Simulation summary

| formula | space group | case | measured | method | conduction band minimum below the vacuum level [eV] |
|---|---|---|---|---|---|
| CuInTe2 | Pmn21 | (100) surface, 4.4 Å film | - | DFT (PBEsol) | 4.33 |
| 2H-VSe2 | - | nanosheet, layer number N = 1 | - | DFT-LDA | 5.78 |
| monoclinic CuVO3 | Cm, #8 | (010) face, film thickness 11.0 Å | - | DFT (PBEsol) | 4.62 |
| Sr3SeTe2 | Immm | (100) surface, 9.1 Å film | - | AM05 | 1.81 |
| TiO2-II | Pbcn, #60 | (110) face, film thickness 7.0 Å | TiO2 (phase not stated): electron affinity 4.8 eV (single crystal, (110) face, derived from measured work function minus bulk Fermi level depth, UPS and conductivity) | r2SCAN+rVV10 | 4.54 |
| orthorhombic MgZn4Se4Te | Imm2, #44 | (010) face, film thickness 4.1 Å | - | SG4 | 3.26 |
| Mg2SeTe | I-42d | (110) surface, 8.8 Å film | - | MS-B86bl | 2.81 |
| rhombohedral Sr2AuN | R3m, #160 | (11-20) face, film thickness 7.6 Å | - | HSE06 hybrid DFT | 1.67 |